MACE-MPA-0 (machine-learned potential) run on orthorhombic ordered Sc₀.₆In₀.₂Ga₀.₂N (Imm2, No. 44) finished: lowest ω_opt(Γ) (< 0 if imaginary) = -87.18 1/cm